We ran LDA on a (101̄0)-oriented surface of Mg₂Sn (dimagnesium stannide) (P6̄2m) (14.6-Å-thick slab) and found that its DOS within ~0.2 eV of E_F is 0.481 states/eV per atom.
We ran r²SCAN+rVV10 on an atomically thin sheet of HfSeTe (Cm) (1-layer-thick film) and found that its DOS within ~0.2 eV of E_F is 0.117 states/eV per atom.
We ran GGA-PBEsol on RuGeO4 (Cmmm) and found that its DOS within ~0.2 eV of E_F is 0.521 states/eV per atom, its modulus of rigidity (Hill average) is 111.2 GPa, its VRH Young's modulus is 289.4 GPa, its ν_VRH is 0.302, its longitudinal wave speed c_L in a polycrystal is 7.717 km s⁻¹ and its polycrystalline shear wave velocity is 4.112 km s⁻¹.
We ran GGA-PBEsol on a BaFe₂P₂(1 0 1) slab (I4/mmm) (10.8-Å-thick slab) (remark: doubtful) and found that its DOS within ~0.2 eV of E_F is 0.843 states/eV per atom.